ZnHgBe₂S₄ (Cm, no. 8) by HSE06 -> mean bond length between the Be site and its 4 nearest neighbours 2.189 Å
Zn₃BeHg₂Mg₂S₈ (Pm, no. 6) by r2SCAN -> mean bond length between the Be site and its 4 nearest neighbours 2.223 Å
Zn₃Be₂Se₃Te₂ (Cm, no. 8) by HSE06 -> mean bond length between the Be site and its 4 nearest neighbours 2.341 Å
Zn₆Cd₃BeS₁₀ (Pm, no. 6) by HSE06 -> mean bond length between the Be site and its 4 nearest neighbours 2.187 Å